First-principles data

At the LAK ΔSCF on r2SCAN geometries level, an In atom (neighbours O at 2.05, 2.10, 2.17, 2.17 and 2.26 Å; nearest metal Ga at 3.27 Å; 2.71 Å from the defect) at interstitial H (charge +1; as a hydroxyl; nearest metals In at 2.7 Å, In at 2.7 Å, In at 2.9 Å, Ga at 2.9 Å and In at 3.0 Å) in amorphous oxide of In and Ga in the atomic ratio 1:1 (remark: not checked against measurements; a learned potential made the glass; without the cell's charged background, about 0.2 eV higher per unit of positive charge) shows an In 3d chemical shift in binding energy, referenced to the average of all In sites in the defect-free film of 0.41 eV.
At the LAK ΔSCF on r2SCAN geometries level, an In atom (neighbours O at 2.05, 2.14, 2.15, 2.35 and 2.55 Å; H at 1.84 Å; nearest metal In at 3.18 Å; 1.84 Å from the defect) at interstitial H (charge -1; as H on metal; nearest metals In at 1.8 Å, In at 2.0 Å, In at 2.8 Å, In at 3.2 Å and In at 3.3 Å) in a-In2O3 (remark: not checked against measurements; a learned potential made the glass; usually not the lowest form at this charge; without the cell's charged background, about 0.2 eV higher per unit of positive charge) shows an In 3d chemical shift in binding energy, referenced to the average of all In sites in the defect-free film of -0.01 eV.
According to LAK ΔSCF on r2SCAN geometries, an In atom (with a share of the trapped electrons; neighbours O at 2.14, 2.31 and 2.35 Å; nearest metal Zn at 2.77 Å; 2.56 Å from the defect) at interstitial H (charge -1; as a hydroxyl; nearest metals Ga at 2.4 Å, In at 2.6 Å, Ga at 2.7 Å, Ga at 2.9 Å and Zn at 3.1 Å) in a-InGaZnO4 model prepared by cooling at 3 K/ps (remark: not checked against measurements; a learned potential made the glass; metals trap two of the electrons, and in HSE06 such forms are almost never as stable as charge +1; without the cell's charged background, about 0.2 eV higher per unit of positive charge) has an In 3d chemical shift in binding energy, referenced to the average of all In sites in the defect-free film of -0.12 eV.
At the LAK ΔSCF on r2SCAN geometries level, an In atom (with a share of the trapped electrons; neighbours O at 2.14, 2.16, 2.20 and 2.34 Å; nearest metal In at 3.08 Å; 3.84 Å from the defect) at interstitial H (charge -1; as a hydroxyl; nearest metals In at 2.7 Å, In at 2.8 Å, In at 2.8 Å, In at 2.8 Å and In at 2.9 Å) in amorphous oxide of In and Zn in the atomic ratio 5:1 (remark: not checked against measurements; a learned potential made the glass; metals trap two of the electrons, and in HSE06 such forms are almost never as stable as charge +1; includes a lasting rearrangement of the glass; without the cell's charged background, about 0.2 eV higher per unit of positive charge) shows an In 3d chemical shift in binding energy, referenced to the average of all In sites in the defect-free film of -0.20 eV.
At the r2SCAN ΔSCF level, an In atom (with a share of the trapped electrons; neighbours O at 2.12, 2.14, 2.15 and 2.21 Å; nearest metal In at 2.90 Å; 1.83 Å from the defect) at an O vacancy (charge 0; the missing O was bonded to 2 In and 1 Ga; nearest metals In at 1.7 Å, In at 1.8 Å, Ga at 2.2 Å, In at 3.6 Å and Zn at 3.8 Å) in amorphous In-Ga-Zn oxide (In:Ga:Zn = 10:1:1) (remark: not checked against measurements; a learned potential made the glass; it may ionize in a larger cell) shows an In 3d chemical shift in binding energy, referenced to the average of all In sites in the defect-free film of -0.37 eV.
According to HSE06 ΔSCF on r2SCAN geometries, an In atom (with a share of the trapped electrons; neighbours O at 2.04, 2.17, 2.28 and 2.33 Å; nearest metal In at 2.77 Å; 4.16 Å from the defect) at interstitial H (charge -1; as a hydroxyl; nearest metals Ga at 2.5 Å, Zn at 2.7 Å, In at 2.8 Å, Ga at 3.4 Å and Zn at 3.6 Å) in amorphous indium gallium zinc oxide with an atomic ratio of In:Ga:Zn = 1:1:4 (remark: not checked against measurements; a learned potential made the glass; metals trap two of the electrons, and in HSE06 such forms are almost never as stable as charge +1; includes a lasting rearrangement of the glass; without the cell's charged background, about 0.2 eV higher per unit of positive charge) has an In 3d chemical shift in binding energy, referenced to the average of all In sites in the defect-free film of -0.73 eV.
At the r2SCAN ΔSCF level, a metal with a share of the trapped electrons at interstitial H (charge -1; with two electrons trapped on metals) in amorphous oxide of In and Ga in the atomic ratio 3:1 (remark: not checked against measurements; a learned potential made the glass; without the cell's charged background, about 0.2 eV higher per unit of positive charge; most sites may ionize in a larger cell; some sites aren't minima in HSE06; some sites include a lasting rearrangement of the glass; most sites are probably less stable than at charge +1) shows a ΔEB(In 3d) relative to the In average in the defect-free film (mean of 25 sites where the atom is In) of -0.47 eV, a ΔEB(In 3d) relative to the In average in the defect-free film (minimum of 25 In sites) of -0.92 eV, a maximum ΔEB(In 3d) over 25 In-occupied sites, referenced to the mean for In in the defect-free film of -0.04 eV, a mean In 3d core-level binding-energy shift over the 5 sites bonded to 3 O (relative to the In mean in the defect-free film) of -0.45 eV, a mean In 3d core-level binding-energy shift over the 13 sites bonded to 4 O (relative to the In mean in the defect-free film) of -0.42 eV and a mean In 3d core-level binding-energy shift over the 7 sites bonded to 5 O (relative to the In mean in the defect-free film) of -0.58 eV.
According to r2SCAN ΔSCF, an In atom (with a share of the trapped electrons; neighbours O at 2.11, 2.14, 2.18, 2.22 and 2.43 Å; nearest metal In at 2.79 Å; 3.56 Å from the defect) at an O vacancy holding one H (charge -1; as H on metal; the missing O was bonded to 1 In, 1 Ga and 1 Zn; nearest metals Ga at 1.9 Å, Zn at 1.9 Å, In at 2.2 Å, In at 3.5 Å and Ga at 3.5 Å) in amorphous indium gallium zinc oxide with an atomic ratio of In:Ga:Zn = 2:1:2 (remark: not checked against measurements; a learned potential made the glass; it may ionize in a larger cell; metals trap two of the electrons, and in HSE06 such forms are almost never as stable as charge +1; without the cell's charged background, about 0.2 eV higher per unit of positive charge) has an In 3d chemical shift in binding energy, referenced to the average of all In sites in the defect-free film of -0.55 eV.